DFT results

| Compound | Space group | Case | Theory | Remark | Result | experiment |
|---|---|---|---|---|---|---|
| InPSTe2 | Imm2 | at 1 GPa | HSE06 hybrid DFT | doubtful | density of states within about 0.2 eV of the Fermi level 0.244 states/eV per atom | - |
| BiSnIn | Fddd | - | DFT-LDA | - | density of states within about 0.4 eV of the Fermi level 0.497 states/eV per atom | - |
| MgGaZn2 | Pmma | - | MS-PBEl | doubtful: it includes the strain energy of another functional's geometry | energy of formation -0.07 eV/atom | - |
| Co4LiIn3 | P4/mmm | - | DFT (PBEsol) | - | calculated band gap 0.00 eV | - |
| MnSrNa2P2O8 | P-3m1 | - | revTPSS | doubtful: it includes the strain energy of another functional's geometry | energy of formation -2.34 eV/atom | - |
| PbAsSe | Pnna | - | revTPSS | doubtful: it includes the strain energy of another functional's geometry | energy of formation -0.03 eV/atom | - |
| Ni8MoV | P4/m | under uniaxial strain of -0.8% in the [100] direction | AM05 | - | density of states within about 0.2 eV of the Fermi level 1.190 states/eV per atom | - |
| CrCo2PtN | P4/mmm | - | DFT-LDA | doubtful | volume 10.3 Å³/atom | - |
| AuRbCs4O2Te | P4/mmm | lattice fixed to that of Cs4RbAuO2Se | DFT (PBEsol) | doubtful | mean electron mass 0.83 m_e | - |
| RbLi3Ga4H4 | Pm | - | r2SCAN meta-GGA | - | volume 18.3 Å³/atom | - |
| C6H4N2Se | P21/c | P = 3 GPa | DD-RSH-CAM | - | calculated smallest direct gap 5.246 eV | - |
| rhombohedral samarium oxyfluoride | - | - | DFT (PBEsol) | - | lattice constant a 3.874 Å; lattice constant c 19.24 Å; density 7.386 g/cm³; mean distance to the nearest neighbour 2.340 Å | a = 3.907, c = 19.45 Å (rhombohedral, hexagonal axes); SmOF (phase not stated): density = 7.17 g/cm³ |
| TaMo5W3 | Imm2 | - | r2SCAN meta-GGA | - | volume 16.0 Å³/atom | - |
| Al6NiCuRh4 | C2/m | - | vdW-DF-cx | doubtful: it includes the strain energy of another functional's geometry | energy of formation -0.83 eV/atom | - |
| dicesium uranyl tetrachloride | C2/m | - | HSE06 hybrid DFT | - | calculated smallest direct gap 4.263 eV | - |
| Al2TeS | P4/mmm | - | WC | - | energy of formation -0.40 eV/atom | - |
| Li9BiSb2 | Immm | +1.5% biaxial strain in the (001) plane | DFT-LDA | doubtful | mean electron mass 0.37 m_e | - |
| Ti5In4Ga | P4/mmm | -3% uniaxial strain along [110] | DFT-LDA | - | density of states within about 0.2 eV of the Fermi level 0.845 states/eV per atom | - |
| NaTbO2 | C2/m | P2/m order with 50% unlike pairs | HSE06 hybrid DFT | - | net moment 1.50 μB/atom | - |
| Mo2Al3 | I4/mmm | -2.4% biaxial strain in the (001) plane | AM05 | - | density of states within about 0.2 eV of the Fermi level 0.595 states/eV per atom | - |
| ordered Si1.5Sn0.5C | P3m1 | P = 4 GPa | r2SCAN meta-GGA | - | change in volume -2.880 % | - |
| Ni2NpSi2 | I4/mmm | under biaxial strain of +1.5% in the (110) plane | r2SCAN meta-GGA | doubtful | energy relative to the unstrained cell -5.799 meV/atom; mean in-plane stress, positive in tension 2.413 GPa | - |
| Sn4Ag2Co | C2/m | lattice fixed to that of PdAg2Sn4 | DFT (PBEsol) | - | bulk modulus 61 GPa | - |
| MnRbSb | P4/nmm | - | DD-RSH-CAM | - | net moment 0.00 μB/atom | - |
| CdGeTeO6 | P-31c | - | DFT (PBEsol) | - | volume 12.0 Å³/atom | - |
| SnAl2SrBa2O9 | P-3m1 | - | DFT (PBEsol) | - | volume 12.3 Å³/atom | - |
| Cr3Rh13 | Amm2 | at 16 GPa | WC | - | net moment 0.15 μB/atom | - |
| C3H20N4O10 | Fmm2 | - | HSE06+D3(BJ) | - | calculated smallest direct gap 6.579 eV | - |
| ReTaTe4 | Pmma | - | TASK | - | hole mass (harmonic mean over directions) 0.879 m_e; median energy of the optical transitions 3.529 eV | - |
| Ag2SnWO6 | R3 | - | CHGNet 0.3.0+D3(BJ) (machine-learned potential) | - | volume 13.7 Å³/atom | - |
| Co15AgSn4 | P4/mmm | - | DFT (PBEsol) | - | density 9.856 g/cm³; mean distance to the nearest neighbour 2.578 Å; lattice constant a 3.674 Å; lattice constant c 18.31 Å; mean distance from the Co site to its 12 nearest neighbours 2.595 Å | - |
| SnNiCr | F-43m | - | PET-OMat-S (machine-learned potential) | not the ground state; without LO-TO splitting | top optical phonon 216 cm-1 | - |